ordered Hf0.5Zr0.5N [C2, No. 5] by SCAN → density of states within about 0.4 eV of the Fermi level 0.295 states/eV per atom
ordered Sn0.25Si0.75 [P3m1, No. 156], at 3 GPa by DFT (PBEsol) → density of states within about 0.4 eV of the Fermi level 0.179 states/eV per atom
TiWAlC [P63mc, No. 186] by DFT-LDA → density of states within about 0.4 eV of the Fermi level 0.402 states/eV per atom, energy relative to the P-3m1 order -90.78 meV/atom
Pt3IrSi4 [Cm, No. 8], -1% uniaxial strain along [001] by DFT (PBEsol) → density of states within about 0.4 eV of the Fermi level 0.218 states/eV per atom, energy relative to the unstrained cell 1.061 meV/atom, uniaxial stress, positive in tension -2.291 GPa
ordered Ga1.5Al1.5N2P [Cm, No. 8], -1.2% biaxial strain in the (001) plane by DFT (PBEsol) → density of states within about 0.4 eV of the Fermi level 0.039 states/eV per atom, energy relative to the unstrained cell 2.972 meV/atom, mean in-plane stress, positive in tension -2.888 GPa
ordered Ta0.5Nb0.5C [P-3m1, No. 164] by DFT (PBE) → density of states within about 0.4 eV of the Fermi level 0.336 states/eV per atom
W3VS7Se [P3m1, No. 156], +2% biaxial strain in the (0001) plane by r2SCAN+rVV10 → density of states within about 0.4 eV of the Fermi level 0.126 states/eV per atom, spin polarisation near the Fermi level -33.00 %, largest spin moment on one atom 0.959 μB
Ni4In7Sb [R3m, No. 160], on the lattice of Au4In7Sb by DFT (PBE) → density of states within about 0.4 eV of the Fermi level 0.616 states/eV per atom
LiMn2S4 [Fd-3m, No. 227] by DFT-LDA (remark: doubtful) → density of states within about 0.4 eV of the Fermi level 0.457 states/eV per atom, spin polarisation near the Fermi level -81.55 %
Ta5NbC6 [C2/m], +1.6% uniaxial strain along [100] by r2SCAN meta-GGA → density of states within about 0.4 eV of the Fermi level 0.308 states/eV per atom, energy relative to the unstrained cell 4.353 meV/atom, uniaxial stress, positive in tension 7.676 GPa
Ag12Sn3Sb [Pmm2, No. 25], -4.5% uniaxial strain along [100], other dimensions held by r2SCAN meta-GGA → density of states within about 0.4 eV of the Fermi level 0.235 states/eV per atom, energy relative to the unstrained cell 18.72 meV/atom, uniaxial stress, positive in tension -7.570 GPa
Mo2TiN3 [P2/m, No. 10] by DFT (PBEsol) → density of states within about 0.4 eV of the Fermi level 0.618 states/eV per atom
TiMo2SnS8 [C2/m], +1.6% biaxial strain in the (001) plane, other dimensions held by GFN1-xTB (tight binding) → density of states within about 0.4 eV of the Fermi level 0.698 states/eV per atom, energy relative to the unstrained cell 2.593 meV/atom, mean in-plane stress, positive in tension 1.159 GPa
PbGe7 [Pmm2, No. 25] by LAK → density of states within about 0.4 eV of the Fermi level 0.066 states/eV per atom
ordered Ta1.5Nb0.5TiC3 [Pm, No. 6], +2.25% biaxial strain in the (001) plane, other dimensions held by DFT (PBE) → density of states within about 0.4 eV of the Fermi level 0.338 states/eV per atom, energy relative to the unstrained cell 23.06 meV/atom, mean in-plane stress, positive in tension 14.43 GPa
Ta7WC6Si2 [Cm, No. 8], +1.6% uniaxial strain along [001], other dimensions held by DFT (PBE) → density of states within about 0.4 eV of the Fermi level 0.391 states/eV per atom, energy relative to the unstrained cell 2.800 meV/atom, uniaxial stress, positive in tension 4.783 GPa